Computed values

HgPdP2O7 [C2/c], (10-1) surface / r2SCAN meta-GGA / surface energy 0.68 J/m²
orthorhombic Ca₂Au₂Bi(061) surface [Cmmm] / r²SCAN+rVV10 / surface energy 0.81 J/m²
rhombohedral Ba₃NiO₄(11-20) surface [R-3c] / r²SCAN+rVV10 / surface energy 0.93 J/m²
monoclinic Zr₂BeAs(100) surface [P2₁/m] / r2SCAN meta-GGA / surface energy 1.89 J/m²
BaCaSn [Pnma], (001) surface / r2SCAN meta-GGA / surface energy 0.60 J/m²
orthorhombic Ti₂VO₄(010) surface [Fdd2] / r2SCAN meta-GGA / surface energy 1.36 J/m²
monoclinic La₂Ni(10-1) surface [C2/m] / r2SCAN meta-GGA / surface energy 0.63 J/m²
CsCl-type YAg(100) surface / r2SCAN meta-GGA / surface energy 1.28 J/m²
tetragonal Ta₂NbB₂(111) surface [P4/mbm] / r2SCAN meta-GGA / surface energy 3.30 J/m²
cubic Ti₄Cd₂N(110) surface [Fd-3m] / r2SCAN meta-GGA / surface energy 1.39 J/m²
tetragonal cadmium(II) iodide (CdI₂) [I-42d], (110)-oriented surface / r²SCAN+rVV10 / surface energy 0.27 J/m²
tetragonal PdAu₃(111) surface [I4/mmm] / RPBE / surface energy 0.78 J/m²
A15 Nb₃Ir(210) surface / r²SCAN+rVV10 / surface energy 3.13 J/m²
orthorhombic Zr₆Sb₂N(131) surface [Amm2] / r2SCAN meta-GGA / surface energy 1.20 J/m²
rhombohedral K₆PdSi₂(01-15) surface [R-3m] / r2SCAN meta-GGA / surface energy 0.25 J/m²
tetragonal ScInS₃(001) surface [I4₁/amd] / r²SCAN+rVV10 / surface energy 0.53 J/m²